Simulation summary

| formula | method | remark | result |
|---|---|---|---|
| PH3 adsorbed on Co(0001) | rev-vdW-DF2 | some starts fell apart, so it may be short-lived | d<sub>min</sub>(P–Co), adsorbate P to surface Co 2.16 Å; internal P-H bond length of the adsorbate 1.43 Å |
| PH on Si-terminated CoSi<sub>2</sub>(111) | rev-vdW-DF2 | - | d<sub>min</sub>(P–Co), adsorbate P to surface Co 2.36 Å; d<sub>min</sub>(P–Si), adsorbate P to surface Si 2.37 Å; internal P-H bond length of the adsorbate 1.44 Å |